DFT results

PBEsol gives orthorhombic Pt2CoPdNi4Si4 (Pmm2, No. 25) an electronic density of states near the Fermi level (within about 0.4 eV) of 0.350 states/eV per atom and a configurational energy (I4mm ordering taken as zero) of -8.476 meV atom⁻¹.
r2SCAN gives AgAlZr2O6 (Pmm2) a volume of 13 Å^3/atom.